Within Hartree-Fock, Rh substituting for Sn in rock-salt SnTe (Fm-3m) (1 in 16) (remark: doubtful) is found to have a net spin magnetic moment per cell of 1 μ_B.
A Fe<sub>In</sub> center in Hf3 In1 N2 (P6<sub>3</sub>/mmc, no. 194) (substitution level 1/6) was studied in HISS, where its net spin magnetic moment per cell equals 2.301 μ_B and its maximum local spin moment equals 3.292 μ_B.